With r2SCAN+rVV10, we obtain for Sc₃InSe₄ (scandium indium selenide) (P2/m) a theoretical density of 5.11 g/cc, an E_compound − E_competing phases of 31 meV per atom, a cohesive energy (E_coh) of 4.96 eV per atom and a density of states at the Fermi energy of 0.32 per eV per atom.
Calculations on LaMgTiN₃ (lanthanum magnesium titanium nitride) (I4mm) with DFT-r2SCAN yield a theoretical density of 5.20 g/cc, an E_compound − E_competing phases of 127 meV per atom and a cohesive energy (E_coh) of 5.54 eV per atom.
With DFT-r2SCAN, we obtain for ScGaHfO₅ (scandium gallium hafnium oxide) (P2₁/m) a theoretical density of 6.36 g/cc, an E_compound − E_competing phases of 30 meV per atom and a cohesive energy (E_coh) of 6.68 eV per atom.
Calculations on MnGeO₃ ilmenite with r2SCAN+U yield a theoretical density of 5.57 g/cc and an E_compound − E_competing phases of -11 meV per atom. Experimentally, MnGeO3 (orthopyroxene (enstatite type), Pbca) has a density of 4.777 g/cm³ (X-ray lattice constants).